At the PBE level, RuNiGeSi [Pm] shows a mean bond length at the Ru site for 5-fold coordination of 2.464 Å.
At the LDA level, the scandium aluminum indium nitride ScAlIn<sub>2</sub>N<sub>4</sub> [P2/m, No. 10] (1/1 superlattice) shows a calculated band gap of 0.67 eV.